Calculations on the etch step (*Si)(*SiH)2SiBr + HF(g) → (*Si)(*SiH)SiBrF + *SiH2 (HF breaking the Si-Si chain bond) on (110)-oriented silicon in which every top surface atom carries one H atom (simulation cell of 1.25 nm²) with transition-state theory on HSE06-D3(BJ)//r²SCAN+rVV10 with a CCSD(T) cluster correction (remark: r2SCAN+rVV10 missed its lab check on barriers) yield a log₁₀ of the barrier-crossing rate (s⁻¹ per free site) from the gas phase at 25 °C and 1 Torr of -36.5, a log₁₀ of the barrier-crossing rate (s⁻¹ per free site) from the gas phase at 250 °C and 1 Torr of -19.6, a log₁₀ of the barrier-crossing rate (s⁻¹ per free site) from the gas phase at 600 °C and 1 Torr of -10.4 and a log10 of the rate constant in s⁻¹ for passage from the adsorbed state through the TS at 25 °C of -29.9.
With transition-state theory on r²SCAN+rVV10, we obtain for the reaction O-AlMe2* + N2O → O-AlMe(OMe)* + N2 (oxidant's insertion; following O-H* + AlMe3 → O-AlMe2* + CH4; the grafted Al is bonded to one O and one OH of the surface) on α-cristobalite SiO2(101) with 4.9 single silanols per nm² (1.63 nm² cell) (remark: not checked against measurements) a log10 r (r in s⁻¹ per free site), from the gas phase at 1 Torr and 100 °C of -15.2, a log10 r (r in s⁻¹ per free site), from the gas phase at 1 Torr and 200 °C of -11.3, a log10 r (r in s⁻¹ per free site), from the gas phase at 1 Torr and 300 °C of -8.7, a log10 r (r in s⁻¹ per free site), from the gas phase at 1 Torr and 400 °C of -6.9, a common logarithm of the rate constant in s⁻¹ for the adsorbed reactant to cross the barrier at 100 °C of -9.1 and a common logarithm of the rate constant in s⁻¹ for the adsorbed reactant to cross the barrier at 200 °C of -4.4.
Calculations on the reaction H(g) + Cl* → HCl(g) (abstraction by a radical) at a surface Si atom on Cl-covered pseudomorphic Si₀.₅Ge₀.₅(001)-2×1 with the in-plane lattice of Si, film strain −2.0% (A = 2.36 nm² per surface cell) with transition-state theory on HSE06-D3(BJ)//r²SCAN+rVV10 with a ωB97M-V cluster correction (remark: r2SCAN+rVV10 missed its lab check on barriers; one random arrangement of the alloy) yield a log10 r (r in s⁻¹ per free site), from the gas phase at 1 Torr and 400 °C of 1.9, a log10 r (r in s⁻¹ per free site), from the gas phase at 1 Torr and 600 °C of 2.9, a log10 r (r in s⁻¹ per free site), from the gas phase at 1 Torr and 800 °C of 3.5 and a log10 r (r in s⁻¹ per free site), from the gas phase at 1 Torr and 1000 °C of 3.9.